DFT results

- Ir6Pt2B8Br3 (P-1), (001) surface: r2SCAN work function Φ 5.73 eV
- NbZr2CN2 (No. 139), (001) face: r2SCAN work function Φ 2.31 eV
- Nb3Co3CuInSn2 (Imm2), (100) surface, no spin: r2SCAN work function Φ 4.44 eV
- W4Ti (No. 139), (105) face: r2SCAN work function Φ 4.86 eV
- CrCa2O4 (No. 55), (101) face: r2SCAN work function Φ 2.79 eV
- BaB2C2 (No. 127), (001) face: r2SCAN work function Φ 1.67 eV
- RhMnSc2 (No. 225), (311) face: r2SCAN work function Φ 3.18 eV
- Ta2WC3 (P-3m1), (10-12) surface: r2SCAN work function Φ 3.92 eV
- Mo2P (Pnma), (101) surface: r2SCAN work function Φ 4.61 eV
- Mn3Al (I4/mmm), (111) surface: r2SCAN work function Φ 4.24 eV
- ThNi2Ir3 (P6/mmm), (20-21) surface, no spin: r2SCAN work function Φ 4.19 eV
- Zr2Hf2CsN5 (No. 166), (0001) face: r2SCAN+rVV10 work function Φ 2.26 eV